crystal	symmetry	theory	theoretical VBM–CBM gap [eV]
CsAuClF	C2/m, no. 12	DFT-HSE06	4.55
PtThO4	P2_12_12, no. 18	r2SCAN+rVV10	0.91
CsRbAu2	Amm2, no. 38	DFT-PBE	0.25
Cs2MgBrCl3	Pnma, no. 62	HSEsol	5.97